Ge_i in amorphous ZrO2, q = +1, EF = Eg/2 above the VBM, average of the lowest-energy sites of all cells
functional: r²SCAN+rVV10 on r²SCAN geometries
remark: not checked against measurements; a learned potential made the glass; charge or spin leaves the guest in some cells
solution energy (against bulk Ge): 1.21 eV
solution energy (against a free Ge atom): -2.85 eV

amorphous In-Ga-Zn oxide (In:Ga:Zn = 1:3:2), Zn atom (bonded to 4 O; 3.36 Å from the defect) at interstitial H (charge -1; as a hydroxyl; nearest metals Zn at 2.4 Å, Ga at 2.4 Å, In at 2.7 Å, Zn at 2.8 Å and Zn at 2.8 Å)
functional: DFT-r2SCAN
remark: such values missed their lab check; a learned potential made the glass; metals trap two of the electrons, and in HSE06 such forms are almost never as stable as charge +1
quadrupole coupling C_Q of ⁶⁷Zn: 16.6 MHz
field-gradient asymmetry η: 0.66

elementary step *CH3CH(CH3)NCH2 → *CH3CH(CH3)NCH + *H on the Ni/Si-terminated (010) facet of NiSi in the cell setting with b < a < c
functional: r²SCAN+rVV10//rev-vdW-DF2
remark: not checked against measurements
reaction energy (each species adsorbed separately): 0.19 eV

Si3Ge in the P-4m2 structure with 2.08% substitution of Si by Cd (7.5×10²⁰ cm⁻³), ordered alloy, neutral dopant supercell, mm2 site bonded to 2 Si and 2 Ge, cell not relaxed after doping (undoped r2SCAN lattice), no spin-orbit
functional: HSE06 on r²SCAN geometries
remark: not checked against measurements; another form is close in energy, and other methods may prefer it
Fermi level below the valence band edge (undoped host with as many holes in jellium): 0.446 eV

amorphous mixed oxide of indium, gallium and zinc in the atomic proportions 1:4:1, Ga atom (bonded to 4 O; 2.56 Å from the defect) at interstitial H (charge -1; as H on metal; nearest metals In at 1.7 Å, Ga at 2.6 Å, In at 2.7 Å, Ga at 2.8 Å and Zn at 2.8 Å)
functional: DFT-r2SCAN
remark: not checked against measurements; a learned potential made the glass; usually not the lowest form at this charge; without the cell's charged background, about 0.2 eV higher per unit of positive charge; with the core hole its sign may differ
initial-state Ga 1s binding-energy shift (relative to its element's mean in the defect-free film): 0.00 eV
initial-state Ga 1s binding-energy shift (relative to the same atom without the defect): -0.12 eV

amorphous mixed oxide of indium, gallium and zinc in the atomic proportions 1:1:2, Zn atom (bonded to 4 O at 1.90 to 2.05 Å) (the higher in coupling of 2 such), pristine, quenched model 7
functional: r²SCAN with semicore states
remark: such values missed their lab check; a learned potential made the glass
quadrupole coupling C_Q of ⁶⁷Zn: 20.4 MHz

amorphous La2Si2O7, reaction La-O + CH3OH → La-OCH3 + H-O of one molecule with one La-O bond, at one 2.64 Å bond picked as typical, with the attacked La bonded to 8 O, and the leaving O to 1 Si and 3 La at angles of 94°, 98° and 113° to the bond
functional: PBE0-D3(BJ) on r²SCAN+rVV10 geometries
remark: not checked against measurements; a learned potential made the glass; other bonds change too; the search is unsure in glasses with a metal
energy of the molecule beside the bond before it reacts (relative to the free gas and the empty glass): 0.69 eV

rs-AlN with 16.7 cation% Be and 16.7 cation% Zr, fully relaxed, single Al32Be8Zr8N48 SQS
functional: r²SCAN+rVV10
mean Bader charge of Al: 2.53 e
mean Bader charge of Zr: 2.36 e
mean Bader charge of Be: 1.74 e
mean Bader charge of N: -2.37 e

(0001) face of beta-Si3N4 bearing 6.0 chlorine atoms and 6.0 NH groups per square nanometer, etch step (*N)SiCl3 + Cl2(g) → *NCl + SiCl4(g) (Cl2 breaking the last Si-N back bond; once the site has reacted with 2 HCl), in-plane cell area of 1.50 nm²
functional: HSE06-D3(BJ)//r²SCAN+rVV10 with a CCSD(T) cluster correction
remark: r2SCAN+rVV10 missed its lab check on barriers; a lower path may exist; includes the strain of a crowded layer
activation barrier (from the adsorbed state): 2.63 eV
transition-state energy (relative to the separated reactants): 2.41 eV
reverse barrier (from the adsorbed products): 3.46 eV
overall barrier (largest rise from any state to a later one, desorption included): 2.63 eV

C2H4 adsorbate on the Ti-terminated face of bare TiN(111), coverage 1.08 per nm², reacted: split into C2H2 (on Ti) and 2 × H (on Ti), 2 C-H bonds opened
functional: rev-vdW-DF2
remark: the same calculation in r2SCAN+rVV10 missed its lab check; other products may be lower
reactive adsorption energy from the gas (negative if exothermic): -4.96 eV

amorphous In-Ga oxide (In:Ga = 2:1), In atom (bonded to 7 O; to 6 O without the defect; 2.56 Å from the defect) at interstitial H (charge +1; as a hydroxyl; nearest metals In at 2.5 Å, In at 2.6 Å, Ga at 2.6 Å, In at 3.0 Å and In at 3.3 Å)
functional: DFT-r2SCAN
remark: such values missed their lab check, which had only other elements; a learned potential made the glass; the sign means little, as η is near 1
quadrupole coupling C_Q of ¹¹⁵In: 245 MHz
field-gradient asymmetry η: 0.90

the aqueous cleavage of the Si-N bond of Si(NHSiH3)(OH)2-NHSiH3 (a cluster model of silicon nitride) by acid hydrolysis with H3O⁺, 3 further explicit waters, etchant at 1 mol/L, associative path
functional: PBE0-D3(BJ)/SMD//B3LYP-D4
remark: this method missed its lab check
Gibbs energy of the third intermediate relative to the separated reactants (adduct, 25 °C): 42.7 kJ/mol
Gibbs energy of the fourth intermediate relative to the separated reactants (adduct, 25 °C): -0.9 kJ/mol

CH3CHOH on the (0001) surface of ruthenium precovered with 11.8 fluorine atoms per nm², A = 1.02 nm²
functional: rev-vdW-DF2
remark: includes a transfer of charge that depends on the cell, and is probably overstated
net Bader charge on the adsorbate: 0.86 e
work function change on adsorption: -1.89 eV
highest harmonic wavenumber of the adsorbate: 3079 cm-1

cubic scandium oxide, nitrogen at the oxygen position, total spin moment of 1 μB in the +2 charge state and 0 μB in the +1 charge state
functional: DFT-HSE06
mass-weighted displacement ΔQ between the charge states (+2/+1): 1.72 amu^½ Å
largest displacement of an atom between the charge states (+2/+1): 0.12 Å

gaseous C2F5CN, name: pentafluoropropionitrile
functional: binary-encounter-Bethe (BEB) theory on G0W0 levels//ωB97X-D3(BJ)
remark: not checked against measurements
total electron-impact ionization cross section at 200 eV: 10.2 Å²
total electron-impact ionization cross section at 500 eV: 6.77 Å²
total electron-impact ionization cross section at 1000 eV: 4.31 Å²

(100)-oriented Si slab with a 2×1 reconstruction and every dimer atom singly terminated by Br, one impact of a neutral 25 eV Cl atom, normal incidence, impact parameter 0.93 Å to Br (2.1 Å above the top) and 0.70 Å to Si (at the top), slab at 0 K, depths below the host's highest atom, negative above it
functional: r²SCAN molecular dynamics
remark: one trajectory, not a mean
distance from the projectile to its nearest atom (at 0.8 fs): 3.87 Å
distance from the projectile to its nearest atom (at 6.1 fs): 3.27 Å
distance from the projectile to its nearest atom (at 11.5 fs): 2.67 Å
distance from the projectile to its nearest atom (at 16.9 fs): 2.09 Å
distance from the projectile to its nearest atom (at 22.7 fs): 1.61 Å
distance from the projectile to its nearest atom (at 25.8 fs): 1.54 Å

a 4-layer stack of GaSe in AbbA CaaC AbbA BccB stacking, sites lettered from the bottom, anions in capitals
functional: rev-vdW-DF2
remark: not checked against measurements
valence band maximum relative to the vacuum above: -5.451 eV
conduction band minimum relative to the vacuum above: -4.425 eV

monoclinic ZrO2 (P21/c), Hf on Zr's site next to interstitial H, charge +1, atom: Hf with 7 O at 2.07 to 2.18 Å and 1 H at 2.35 Å, part of the defect
functional: HSE06 ΔSCF on r²SCAN geometries
remark: such values missed their lab check, which had only other elements; the frozen core may make Hf's shifts 10 to 20% too large
core-level Hf 4f binding-energy shift (relative to Hf on Zr's site at charge 0): 0.33 eV

α-alumina, complex of zinc at the aluminum position and yttrium at the aluminum position, charge 0, spin 1/2, about C1 symmetry, nucleus: Al with 6 O at 1.85 to 1.96 Å, 1.92 Å from the atom with the most spin
functional: DFT-HSE06
remark: the isotropic part lacks core polarization
isotropic ²⁷Al hyperfine coupling a: -16.6 MHz
axial ²⁷Al hyperfine coupling b (A∥ = a + 2b): 1.34 MHz

Cu (Fm-3m), ordered alloy with Os on 1 of 16 Cu sites, neutral Cu15Os cell of symmetry Im-3m, in tension along [110], other stresses relaxed
functional: RPBE
true tensile stress (at 1% tensile strain): 1.19 GPa
true tensile stress (at 2.5% tensile strain): 2.60 GPa
true tensile stress (at 5% tensile strain): 4.04 GPa
true tensile stress (at 6.2% tensile strain): 4.36 GPa
true tensile stress (at 7.5% tensile strain): 4.43 GPa
true tensile stress (at 8.1% tensile strain): 4.35 GPa

amorphous In-Ga oxide (In:Ga = 1:2), O atom (bonded to 3 Ga; 2.88 Å from the defect) at an O vacancy (charge +2; the missing O was bonded to 1 In and 2 Ga; nearest metals Ga at 2.1 Å, In at 2.1 Å, Ga at 2.2 Å, Ga at 2.6 Å and Ga at 3.4 Å)
functional: DFT-r2SCAN
remark: not checked against measurements; a learned potential made the glass; without the cell's charged background, about 0.2 eV higher per unit of positive charge; with the core hole its sign may differ
initial-state O 1s binding-energy shift (relative to its element's mean in the defect-free film): 0.84 eV
initial-state O 1s binding-energy shift (relative to the same atom without the defect): 0.23 eV

OsAl (Pm-3m, No. 221), vacancy-mediated vanadium diffusion, at an Al lattice site with a paired Al vacancy, rich limits bounded by the pure elements or by spontaneously forming vacancies, no competing compounds included
functional: RPBE on r²SCAN geometries
remark: the same calculation in r2SCAN missed its lab check; a lower, disordered structure isn't counted; diffusion in real samples may be far faster
activation energy of diffusion with equilibrium vacancies (Os-rich): 6.40 eV
activation energy of diffusion with equilibrium vacancies (Al-rich): 7.13 eV

heavily doped GaSb (F-43m) with 3.12% substitution of Sb by Si ([Si] = 5.5×10²⁰ cm⁻³), non-SOC calculation, ordered array of charge-neutral dopants, undoped r2SCAN+rVV10 cell parameters
functional: LAK on r²SCAN geometries
remark: not checked against measurements
band velocity relative to the undoped band's (corrected for the array's band folding, at the Fermi surface): 0.99
spectral weight kept by the unfolded band (at the Fermi surface): 99 %
share of the band on Si (at the Fermi surface): 1.4 %
share of the band on the replaced atom before doping (at the Fermi surface): 2.4 %

formation of W(N(CH3)2)Cl5 and Al(N(CH3)2)2Cl from WCl6 and Al(N(CH3)2)3 via gas-phase ligand exchange
functional: r²SCAN-D4//ωB97X-D3(BJ)
remark: not checked against measurements
transition-state enthalpy at 298 K (relative to the separated reactants, singlet path, step 2 of 2): -27.0 kJ/mol